Compound, Space group, Case, Theory, Remark, Result
SnSiGe2, P-4m2, -, PBEsol, -, "density of states N(E) averaged over approximately EF ± 0.4 eV 0.059 states/eV per atom; E_mix (ref. SiGe and SnGe, both F-43m) 43.08 meV atom⁻¹"
fcc Co, -, "Ru_{Co}, 1/27 substitution", PBEsol, -, density of states N(E) averaged over approximately EF ± 0.4 eV 1.244 states/eV per atom; spin polarisation of the electronic states near the Fermi level -48.11 %; largest on-site spin moment 1.685 μ_B
TaMoS2Se2, R3m, "Cl_{Se} (next to 3 Mo), 1/8 substitution", PBE+D3(BJ), -, density of states N(E) averaged over approximately EF ± 0.4 eV 0.440 states/eV per atom
GeC3Si6, Cm, -, PBEsol, -, density of states N(E) averaged over approximately EF ± 0.4 eV 0.127 states/eV per atom
TaNb3N4, Imm2, "Bi_{Nb} (site 2 of 2), 16.7% Bi doping", LAK, "doubtful: the average over energy may be far from the value at the Fermi level itself, and can even change the other way", density of states N(E) averaged over approximately EF ± 0.4 eV 0.201 states/eV per atom
Sn2GeSi, R3m, -, TPSS, -, density of states N(E) averaged over approximately EF ± 0.4 eV 0.183 states/eV per atom
NiCuAl2, P4/mmm, -, PBE, -, density of states N(E) averaged over approximately EF ± 0.4 eV 0.233 states/eV per atom
C54 TiSi2, Fddd, "Nb_{Ti}, 8.33% Nb doping", vdW-DF-cx, -, density of states N(E) averaged over approximately EF ± 0.4 eV 0.339 states/eV per atom
TiMoS2Se2, P3m1, "Bi_{Ti}, 1/4 substitution", PBE+D3(BJ), -, density of states N(E) averaged over approximately EF ± 0.4 eV 0.320 states/eV per atom
RuAl, R-3m, +1% biaxial strain in the (111) plane, PBEsol, -, density of states N(E) averaged over approximately EF ± 0.4 eV 0.743 states/eV per atom
NbW3S2Se6, P3m1, "V_{Se} (q = 0) (site 5 of 6), 36-atom host supercell", rev-vdW-DF2, -, density of states N(E) averaged over approximately EF ± 0.4 eV 0.280 states/eV per atom
geversite (PtSb2), -, "Sn_{Sb}, 1/16 substitution", PBE, -, density of states N(E) averaged over approximately EF ± 0.4 eV 0.265 states/eV per atom
CuAl3, P-3m1, "Ga_{Al} (next to 9 Al and 3 Cu), 1/27 substitution", LDA, -, density of states N(E) averaged over approximately EF ± 0.4 eV 0.312 states/eV per atom
Ge5C, I-4m2, "Ga_{C}, 1/5 substitution", r2SCAN, -, density of states N(E) averaged over approximately EF ± 0.4 eV 0.133 states/eV per atom
TaS2, -, 2D sheet, r2SCAN, -, density of states N(E) averaged over approximately EF ± 0.4 eV 0.445 states/eV per atom
Hg2PI, R3m, "Se_{P}, 14.3% Se doping", TPSS, doubtful, density of states N(E) averaged over approximately EF ± 0.4 eV 0.127 states/eV per atom
HfScGaAl, Imma, -, PW91, -, density of states N(E) averaged over approximately EF ± 0.4 eV 0.794 states/eV per atom
Ge3Sn, P3m1, -, optB88-vdW, -, density of states N(E) averaged over approximately EF ± 0.4 eV 0.128 states/eV per atom
L12 TaIr3, Pm-3m, "C_{i} (q = 0), 32-atom host supercell", revTPSS, -, density of states N(E) averaged over approximately EF ± 0.4 eV 0.392 states/eV per atom
Mg16ScAl12, I-43m, "Ag_{Mg} (16-fold site), 1/16 substitution", LDA, -, density of states N(E) averaged over approximately EF ± 0.4 eV 0.361 states/eV per atom
WIrO4, I4_1md, -, PBEsol, doubtful, density of states N(E) averaged over approximately EF ± 0.4 eV 0.453 states/eV per atom
Nb2CN, Imma, "V_{C} (q = 0) (site 2 of 2), 32-atom host supercell", PBEsol, -, density of states N(E) averaged over approximately EF ± 0.4 eV 0.377 states/eV per atom
MnS2, Fd-3m, "Cr substituting for Mn, 25% Cr", MS2, -, density of states N(E) averaged over approximately EF ± 0.4 eV 0.300 states/eV per atom; total spin magnetic moment of the cell 11.06 μ_B; largest on-site spin moment 2.884 μ_B
Nb3C2I, P-3m1, "W_{Nb} (3-fold site), 8.33% W doping", LDA, -, density of states N(E) averaged over approximately EF ± 0.4 eV 0.503 states/eV per atom